r2SCAN predicts that Cu2HgHfS3Se (Cm, No. 8) has a conduction-band effective mass of 0.51 m0.

LDA gives CrCo5 (Cmmm) a net magnetic moment μ of 0.0 μB per atom.